Crystal; Space group; Theory; Result
CsGaO2; #46; r2SCAN; volume 17.9 Å³ per atom
LiLaTiO4; #82; PBEsol, harmonic; "lowest optical phonon at Γ (negative if imaginary) by PBEsol 156 cm⁻¹; highest phonon at Γ without the LO shift by PBEsol 722 cm⁻¹; lowest phonon among the waves that double the cell (negative if imaginary) by PBEsol 65 cm⁻¹; most imaginary phonon (negative, or 0 if there is none) by PBEsol 0 cm⁻¹; top of the phonon spectrum by PBEsol 812 cm⁻¹; mean phonon frequency by PBEsol 361 cm⁻¹"